formula, space group, case, functional, remark, result
T-phase (P4mm) PbTiO3 (001) layer between two grounded Cr (001) contacts, -, "16 cation planes thick, ending in TiO2 below and PbO above, bcc Cr strained to fit the film, abrupt single-domain model, polarized away from the top interface", PBEsol with a finer k-mesh on r2SCAN+rVV10 geometries, "the same calculation in HSE06 missed its lab check; sensitive to the k-mesh; carriers spilled into the film in r2SCAN+rVV10, so barriers and fields reflect a pinned band edge, not the interface", conduction-band offset from the electrode Fermi level (P away from the interface) -0.04 eV; electron Schottky barrier height with polarization pointing toward the interface -0.19 eV; Schottky barrier for holes Φ_Bp (P away from the contact) 1.71 eV; p-type SBH (polarization into the interface) 1.87 eV
"initially bare anatase TiO2(001), after adsorbing 7.0 HCl per nm²", -, "removal of one surface atom as H2O(g), 1.28 nm² cell", HSE06//r2SCAN+rVV10, "not checked against measurements; a rebuilt layer, which a real surface needn't reach; an upper bound; the starting surface has a lower form", "lowest removal energy found among the sites, with any ligands supplied by the surface 0.96 eV"
2H-aluminium nitride, -, "complex formed by Mg incorporated on the Al sublattice and an Al vacancy, μ_tot(q = -1) = 3 μB, μ_tot(q = -2) = 2 μB", HSE06 hybrid DFT, the spin is unsure; the pair isn't bound at some charges; such energies were too low in their lab check, "vertical emission energy for radiative capture of an electron by the defect in charge state -1 2.70 eV; E_opt (vertical), electron photoionization to the conduction band from charge -2 3.92 eV; vertical emission energy for radiative hole capture at charge state -2 1.68 eV; E_opt (vertical), hole photoionization to the valence band from charge -1 2.90 eV"
Si–N bond cleavage by aqueous H2F3⁻ in the silicon nitride cluster model Si(NHSiH3)(NH2)2-NHSiH3, -, "plus 3 explicit H2O, etchant conc. 1 M, proceeding associatively", ωB97M-V/C-PCM//B3LYP-D4, "this method missed its lab check; in ωB97M-V/SMD it lies below a neighboring minimum, so is no barrier from that side", ΔG‡ of TS4 (H transfer) measured from the separated reactants at 25 °C -20.6 kJ mol⁻¹
theta-aluminum(III) oxide, -, "H interstitial defect, μ_tot(q = 0) = 1 μB, μ_tot(q = -1) = 0 μB", HSE06 hybrid DFT, one charge is never the lowest (negative U); such energies were too low in their lab check, "vertical emission energy for radiative capture of an electron by the defect in charge state 0 0.53 eV; E_opt (vertical), electron photoionization to the conduction band from charge -1 5.43 eV; vertical emission energy for radiative hole capture at charge state -1 1.15 eV; E_opt (vertical), hole photoionization to the valence band from charge 0 6.05 eV"
gas-phase oxidative addition Ru(CH3)Cp(CO) + CH3CH2I → Ru(C2H5)(CH3)CpI(CO), -, -, ωB97M-V//ωB97X-D3(BJ), -, Eckart tunneling correction factor for the highest transition state at 100 °C 1.1; Eckart tunneling correction factor for the highest transition state at 200 °C 1.1; Eckart tunneling correction factor for the highest transition state at 300 °C 1.1; Eckart tunneling correction factor for the highest transition state at 400 °C 1
"hydroxylated monoclinic ZrO2(-111), with 4.5 bridging OH per nm²", -, "N atom (in C16H41HfN4; bonded to 2 C and Hf; N-C 1.45 to 1.46 Å, N-Hf 2.06 Å; one of 2 alike) of reacted Hf(NEt2)4 (turned into C16H41HfN4 (with H from the slab, on O)), coverage 0.56 per nm²", PBEsol ΔSCF on r2SCAN+rVV10 geometries, not checked against measurements; other products may be lower, core-level N 1s binding-energy shift relative to N bonded to 2 C and Hf in gaseous Hf(NEt2)4 -0.67 eV
RuTi, "Pm-3m, No. 221", "Rh dissolved, chemical-potential range limited by precipitation of the pure elements or by vacancies forming spontaneously, without other compounds as competing phases", optB86b-vdW on r2SCAN geometries, the same calculation in r2SCAN missed its lab check; this route is in doubt, "Q (V_Ru mechanism, equilibrium, Ru-rich, from the most stable site) 6.65 eV; Ru-rich equilibrium activation enthalpy of diffusion via V_Ti, with its most stable site as the zero of energy 5.43 eV; Ti-rich equilibrium activation enthalpy of diffusion via V_Ru, with its most stable site as the zero of energy 5.12 eV; Q (V_Ti mechanism, equilibrium, Ti-rich, from the most stable site) 10.02 eV"
single Rh-for-Co substitution 3.8 Å under the mixed Co–Si termination of CoSi2(110), -, -, rev-vdW-DF2, -, perpendicular height of rhodium measured from the outermost atoms of the clean surface -3.76 Å; Rh off-centering distance 0.04 Å; nearest Rh–Si separation 2.42 Å; Rh Bader charge -1.59 e; maximum host-atom displacement Δr_max 0.15 Å
a-In–Ga–Zn–O with cation ratio In:Ga:Zn = 1:3:6, -, "In atom (bonded to 5 O; 2.95 Å from the defect) at an O vacancy holding one H (charge -1; as H on metal; the missing O was bonded to 3 In and 1 Zn; nearest metals In at 2.1 Å, Zn at 2.3 Å, In at 2.4 Å, In at 2.4 Å and In at 3.1 Å)", HSE06 on r2SCAN geometries, "such values missed their lab check, which had only other elements; a learned potential made the glass; it may ionize in a larger cell; metals trap two of the electrons, and in HSE06 such forms are almost never as stable as charge +1", indium-115 quadrupolar coupling C_Q 164 MHz
AlSb (F-43m) with Mg on 1.56% of the Al sites (2.7×10²⁰ cm⁻³), -, "periodic array of neutral dopants, at the undoped r2SCAN+rVV10 lattice, no spin-orbit coupling", LAK on r2SCAN geometries, not checked against measurements, cell volume times rms matrix element of the dopant potential between valence states separated by 0.44 Å⁻¹ and lying 0.16 eV from the band edge 50 eV Å³
"amorphous SiO2 of ordinary density, built by bond switching", -, "one HCl molecule, at one cell's lowest site, centred 3.18 Å from the nearest atom of the undisturbed glass, closest contact H to O 1.93 Å, at rest", r2SCAN+rVV10, the glass is a bond-switching model, "largest harmonic wavenumber of the guest species with the host immobilized 2730 1/cm; 2nd highest harmonic normal-mode frequency of the gas species with the glass network fixed 440 1/cm; 3rd highest harmonic frequency of the guest (host atoms fixed) 370 1/cm; guest harm. vib. freq. (4th highest, glass fixed) 120 1/cm; guest harm. vib. freq. (5th highest, glass fixed) 60 1/cm; guest harm. vib. freq. (6th highest, glass fixed) 40 1/cm"
C at the Σ3(111)[1-10] symmetric tilt CTB of fcc Ir, -, "interstitial site, solute coverage 5.21 atoms/nm²", PBEsol + Landauer transport, the same calculation in r2SCAN missed its lab check on pure metals' clean boundaries; the solute hardly binds there; the solute's site lies off the boundary plane; may not be converged, added area-specific resistance vs. the undoped boundary 0.162 fΩ m²; areal resistance 0.258 fΩ m²; average reflection probability R 33.1 %; conductance per area from the Landauer formula 1.282 ×10¹⁵ S/m²
intergranular diffusion of Cl along the Σ13 (431)[-111] symmetric tilt grain boundary of bcc Mo, -, -, RPBE, the same calculation in r2SCAN missed its lab check, "relative stability of substitutional Cl (energy above the lowest-energy Cl state there) 0.08 eV; energy of the Cl–vacancy pair on the Mo lattice sites above the Cl ground-state configuration there 0.35 eV; interstitial or interstitialcy Cl defect energy, with the most stable Cl state there as zero 0.00 eV"
amorphous In-Zn mixed oxide with a molar In-to-Zn ratio of 1:5, -, "Zn atom (bonded to 4 O; 3.20 Å from the defect) at an O vacancy (charge 0; the missing O was bonded to 4 Zn; nearest metals Zn at 1.7 Å, Zn at 1.7 Å, Zn at 1.8 Å, Zn at 2.4 Å and Zn at 3.2 Å)", HSE06 on r2SCAN geometries, such values missed their lab check; a learned potential made the glass, ⁶⁷Zn C_Q 17.2 MHz
"a-SiOₓ (x = 1.75, Si40O70 model)", -, "reaction Si-Si + HCl → Si-Cl + H-Si of one molecule with one Si-Si bond, one 2.35 Å bond screened for low saddle-point energy, nearest neighbours 3 O plus 1 Si for the attacked Si and 3 O plus 1 Si for the leaving Si, whose remaining bonds lie 102°, 103° and 132° from this one", PBE0-D3(BJ) on r2SCAN+rVV10 geometries, the same calculation in r2SCAN+rVV10 missed its lab check on reaction energies; the glass is a bond-switching model, E(product) − E(empty glass) − E(free molecule) 0.21 eV
amorphous Ga2O3, -, "O atom (bonded to 3 Ga; 3.51 Å from the defect) at interstitial H (charge -1; as H on metal; nearest metals Ga at 1.7 Å, Ga at 1.8 Å, Ga at 2.6 Å, Ga at 2.9 Å and Ga at 3.2 Å)", r2SCAN meta-GGA, such values missed their lab check; a learned potential made the glass; usually not the lowest form at this charge, ¹⁷O quadrupole coupling C_Q (eQV_zz/h) 6.38 MHz; quadrupole asymmetry parameter η 0.41
transition state of the gas-phase protolysis Co(EtCp)2 + HI → Co(EtCp)I + EtCpH, -, "doublet path, step 1 of 2; EtCpH: 1-ethylcyclopentadiene", ωB97X-D3(BJ), -, H–C distance (bond formed in the reaction) 1.40 Å; MBO of the H–C bond that forms in the reaction 0.40
bixbyite yttrium sesquioxide, -, "Sn incorporated on the Y sublattice, charge 0, spin 1/2, on the Y site with 6 O at a mean 2.28 Å, about S6 symmetry, nucleus: Y with 6 O at 2.25 to 2.33 Å, 4.0 Å from the atom with the most spin, mean of 6 alike", HSE06 hybrid DFT, this charge is never the stable one; the isotropic part lacks core polarization, ⁸⁹Y principal hyperfine coupling constant (smallest in magnitude) -3.08 MHz; yttrium-89 principal hyperfine coupling of intermediate magnitude -3.13 MHz; ⁸⁹Y hyperfine A-tensor eigenvalue of largest magnitude -3.94 MHz
a-In–Ga–Zn–O with cation ratio In:Ga:Zn = 2:1:2, -, "In atom (bonded to 6 O; 3.56 Å from the defect) at an O vacancy holding one H (charge -1; as H on metal; the missing O was bonded to 2 In and 1 Ga; nearest metals Ga at 1.6 Å, In at 1.6 Å, In at 2.8 Å, Ga at 3.2 Å and Zn at 3.5 Å)", r2SCAN meta-GGA, "such values missed their lab check, which had only other elements; a learned potential made the glass; it may ionize in a larger cell; metals trap two of the electrons, and in HSE06 such forms are almost never as stable as charge +1", indium-115 quadrupolar coupling C_Q 205 MHz; quadrupole asymmetry parameter η 0.80
a-In–Ga–Zn–O with cation ratio In:Ga:Zn = 1:4:1, -, "Ga atom (with a share of the trapped electrons; neighbours O at 1.90, 1.91 and 1.93 Å; nearest metal In at 2.68 Å; 3.85 Å from the defect) at interstitial H (charge -1; as a hydroxyl; nearest metals Ga at 2.5 Å, In at 2.7 Å, In at 2.8 Å, In at 3.2 Å and Ga at 3.2 Å)", r2SCAN ΔSCF, "not checked against measurements; a learned potential made the glass; metals trap two of the electrons, and in HSE06 such forms are almost never as stable as charge +1; without the cell's charged background, about 0.2 eV higher per unit of positive charge", Ga 2p binding energy relative to the average for gallium in the defect-free film -1.12 eV
an O vacancy with added H near the interface of amorphous Al2O3 on amorphous SiO2, -, 1.2 Å into the amorphous Al2O3 from interface 2, HSE06 hybrid DFT, one site in one model; the passivant doesn't stay bonded at the defect, "net magnetic moment (spin only) in charge state +2 1 μB; minimum bond length at the H atom (H–O bond), charge state +2 0.970 Å; intrinsic atomic orbital charge, H atom, q = +2 0.41 e; maximum on-site spin moment from Hirshfeld partitioning, on Si, charge state +2 0.69 μB"
"Si(100)-(2×1) slab fully Cl-capped at the dimers, one Cl per dimer atom", -, "etch step Cl(g) → Cl (on its neighbour Si), with none of the surface's bonds parted (the first reaction of Cl• near the C-Si back bond of (*Si)2(*SiCl)CCl; C in place of the reacting Si atom), surface unit cell of 1.18 nm²", RPBE//r2SCAN+rVV10, r2SCAN+rVV10 missed its lab check on barriers; a structure isn't fully relaxed; another bond may react more easily; its electronic state is in doubt; semilocal DFT tends to lower or remove radicals' barriers; the etchant has already bound at the start; the saddle may be that of another motion, "forward activation energy, relative to the initial state (IS) 0.04 eV"
the reaction PH3* → PH2* + H* on Al-terminated NiAl(100), -, -, rev-vdW-DF2, this method missed its lab check, transition-state energy relative to the adsorbed reactant 0.35 eV; apparent activation energy relative to the gas-phase reactant -0.54 eV
Ba-doped antipolar orthorhombic Pbca Hf0.75Zr0.25O2 with 3.12% Ba on the cation sites and 1.56% charge-compensating O vacancies on the O sites, -, "fully relaxed, single Hf23Zr8BaO63 SQS", r2SCAN+rVV10, -, cell volume normalised by the number of cation sites 33.46 Å³
hydroxylated m-HfO2(-111) with 2.3 terminal and 2.3 bridging OH groups per nm², -, "band of the bend of OH bonded to two Hf (the 3rd highest in wavenumber of 4 such; one mode per cell) at the reacting site after the step O-H* + RuCp2 → O-Ru(C5H5)* + CpH, 1.3 nm² supercell", rev-vdW-DF2, such values missed their lab check in r2SCAN+rVV10; the product may have lower forms, harmonic vibrational frequency 802 1/cm
the product complex of the gas-phase ligand exchange SiBr4 + Al(C2H5)3 → SiBr3CH2CH3 + Al(C2H5)2Br, -, singlet, ωB97X-D3(BJ), -, Al–Br distance (bond formed in the reaction) 2.30 Å; MBO of the Al–Br bond that forms in the reaction 1.02
product-complex minimum on the gas-phase potential energy surface for the protolysis Rh(CH3O)F5 + CH3OH → Rh(CH3O)2F4 + HF, -, spin doublet, ωB97X-D3(BJ), spin-contaminated, H–F distance (bond formed in the reaction) 0.95 Å; MBO of the H–F bond that forms in the reaction 0.89
the reaction Al(CH3)3Cl* + Rh(PF3)2* → Rh(CH3)(PF3)2* + Al(CH3)2Cl* on Rh(100), -, -, harmonic transition-state theory on optB88-vdW//rev-vdW-DF2, "the same calculation in rev-vdW-DF2 missed its lab check on barriers; a bond is so stretched that an adsorbate may be little more than its pieces; only an estimate, as no saddle converged", "log₁₀(k_−1/s⁻¹), reverse step, per site with θ = 1 for each reacting adsorbate, T = 300 °C -1.0"
a-In–Ga–Zn–O with cation ratio In:Ga:Zn = 3:1:1, -, "O atom (bonded to 3 In and 1 Zn; 3.01 Å from the defect) at an O vacancy holding one H (charge +1; as H on metal; the missing O was bonded to 3 In and 1 Zn; nearest metals In at 2.1 Å, In at 2.2 Å, Zn at 2.6 Å, In at 2.7 Å and Zn at 2.9 Å)", HSE06 on r2SCAN geometries, such values missed their lab check; a learned potential made the glass, ¹⁷O quadrupole coupling C_Q (eQV_zz/h) 2.89 MHz
gaseous TiCl3(OiPr), -, name: trichloro(isopropoxo)titanium, binary-encounter-Bethe (BEB) theory on G0W0 levels//ωB97X-D3(BJ), not checked against measurements, maximum total electron-impact ionization cross section 23.5 Å²; energy of the electron-impact ionisation cross-section maximum 74 eV
reconstructed OH-terminated a-InGaZnO4 surface, -, "recoil ejection of H from the surface, outermost H atom with 1 H-O bond to the surface, recoil along the outward surface normal, 1.16 nm² cell, 0 K", PBEsol on r2SCAN geometries, not checked against measurements; a learned potential made the glass, single-point removal energy of neutral H with no geometry optimization 5.37 eV